Simulation summary

At the ωB97X-D3(BJ) level, gaseous GeMe3(NHtBu)⁺ (doublet, cation of: (tert-butylamino)trimethylgermane) shows an E_ZPE of 6.789 eV.
According to ωB97X-D3(BJ), gaseous HfEt(NMe2) (name: (dimethylamido)(ethyl)hafnium) has an E_ZPE of 3.954 eV.